Simulation summary

- hexagonal Ti5Ge3 [No. 193], spin-orbit: if heavy: r2SCAN r2SCAN electron-phonon resistivity at 300 K in the lowest-resistivity direction, including any SOC correction 36.66 micro-ohm cm, r2SCAN electrical resistivity anisotropy ratio (max/min, including any SOC correction) 2.09, phonon-limited resistivity at 77 K from the Ziman formula (r2SCAN, including any spin-orbit correction) 6.81 micro-ohm cm, r2SCAN phonon-limited temperature coefficient of resistivity α at 300 K with any correction for spin-orbit coupling 0.381 % per K, r2SCAN Drude scattering time τ of electrons at 300 K, including any SOC correction 15.4 fs, bare plasma frequency from the r2SCAN functional, after any correction for spin-orbit effects 2.38 eV
- rhombohedral NiCoSi4 [No. 166]: r2SCAN r2SCAN electron-phonon resistivity at 300 K in the lowest-resistivity direction, including any SOC correction 6.32 micro-ohm cm
- V3SiC2 [P63/mmc]: r2SCAN r2SCAN electron-phonon resistivity at 300 K in the lowest-resistivity direction, including any SOC correction 31.05 micro-ohm cm
- Y3Ru3Ga [Cmcm]: r2SCAN r2SCAN electron-phonon resistivity at 300 K in the lowest-resistivity direction, including any SOC correction 66.14 micro-ohm cm
- cubic Be4CuPd [No. 216], spin-orbit: if heavy: r2SCAN r2SCAN electron-phonon resistivity at 300 K in the lowest-resistivity direction, including any SOC correction 7.03 micro-ohm cm, r2SCAN electrical resistivity anisotropy ratio (max/min, including any SOC correction) 1.00, phonon-limited resistivity at 77 K from the Ziman formula (r2SCAN, including any spin-orbit correction) 0.57 micro-ohm cm, temperature coefficient of resistivity (TCR) due to electron-phonon scattering at 300 K 0.465 % per K, r2SCAN Drude scattering time τ of electrons at 300 K, including any SOC correction 17.1 fs, bare plasma frequency from the r2SCAN functional, after any correction for spin-orbit effects 6.37 eV
- orthorhombic Cu3SeS2 [No. 44], spin-orbit: if heavy: r2SCAN r2SCAN electron-phonon resistivity at 300 K in the lowest-resistivity direction, including any SOC correction 19.43 micro-ohm cm, r2SCAN electrical resistivity anisotropy ratio (max/min, including any SOC correction) 1.41, ρph(77 K) from Ziman's resistivity formula 3.87 micro-ohm cm, r2SCAN phonon-limited temperature coefficient of resistivity α at 300 K with any correction for spin-orbit coupling 0.363 % per K, r2SCAN Drude scattering time τ of electrons at 300 K, including any SOC correction 8.0 fs, bare plasma frequency from the r2SCAN functional, after any correction for spin-orbit effects 5.27 eV
- ScGe2 [Cmcm], spin-orbit: if heavy: r2SCAN r2SCAN electron-phonon resistivity at 300 K in the lowest-resistivity direction, including any SOC correction 13.58 micro-ohm cm, r2SCAN electrical resistivity anisotropy ratio (max/min, including any SOC correction) 2.43, phonon-limited resistivity at 77 K from the Ziman formula (r2SCAN, including any spin-orbit correction) 2.95 micro-ohm cm, r2SCAN phonon-limited temperature coefficient of resistivity α at 300 K with any correction for spin-orbit coupling 0.363 % per K, r2SCAN Drude scattering time τ of electrons at 300 K, including any SOC correction 8.1 fs, bare plasma frequency from the r2SCAN functional, after any correction for spin-orbit effects 5.58 eV
- hexagonal TiSc3B8 [No. 191], spin-orbit: if heavy: r2SCAN r2SCAN electron-phonon resistivity at 300 K in the lowest-resistivity direction, including any SOC correction 10.44 micro-ohm cm, r2SCAN electrical resistivity anisotropy ratio (max/min, including any SOC correction) 1.07, phonon-limited resistivity at 77 K from the Ziman formula (r2SCAN, including any spin-orbit correction) 0.28 micro-ohm cm, temperature coefficient of resistivity (TCR) due to electron-phonon scattering at 300 K 0.568 % per K, r2SCAN Drude scattering time τ of electrons at 300 K, including any SOC correction 22.9 fs, bare plasma frequency from the r2SCAN functional, after any correction for spin-orbit effects 4.43 eV